r²SCAN predicts that the (111) surface of Au32TeS15 (P-43m) has a surface energy γ of 0.55 J/m2.
r²SCAN+rVV10 gives the (010) surface of Pt2Bi3Sb (P21) a surface energy γ of 0.87 J/m2.
r²SCAN predicts that a GaZnTi₂(111) slab (P4/mmm) has a surface energy γ of 1.74 J/m2.
r²SCAN predicts that a Co₇Mn₂Dy₃(10-11) slab (R-3m) has a surface energy γ of 1.76 J/m2.
r²SCAN+rVV10 gives a SnLa₂Te(22-1) slab (C2/c) a surface energy γ of 0.89 J/m2.
r²SCAN gives a Rh₃Ru₂FeTi₂B₂(310) slab (Pbam) a surface energy γ of 2.55 J/m2.
r²SCAN predicts that a Hg₂AgBS₄(101) slab (I-42m) has a surface energy γ of 0.30 J/m2.
r²SCAN gives a Sn₃InNb₁₂(103) slab (Pmmm) a surface energy γ of 2.10 J/m2.
PBEsol predicts that the (10-17) surface of HfZrN2 (R-3m) has a surface energy γ of 2.25 J/m2.
r²SCAN predicts that a CuZr₄Ge(332) slab (I422) has a surface energy γ of 1.84 J/m2.
r²SCAN+rVV10 gives an AuPb₂I₇(011) slab (P-1) a surface energy γ of 0.18 J/m2.
r²SCAN+rVV10 predicts that a GaLaTe₂(11-2) slab (P2₁/m) has a surface energy γ of 0.61 J/m2.